DFT results

clean TiN(100) surface, surface Ti atom (bonded to 5 N, and to Si of the adsorbate; 0.1 Å below the adsorbate-free surface's top heavy atom) beside reacted SiBr4 (split into Br3Si (on Ti) and Br (on Ti)), surface coverage 0.86 nm⁻² by r²SCAN+rVV10 (remark: other products may be lower) => minimum Ti–N bond length 2.09 Å, length of the longest titanium–nitrogen bond 2.15 Å, Ti(surface)-Si(adsorbate) bond distance 2.68 Å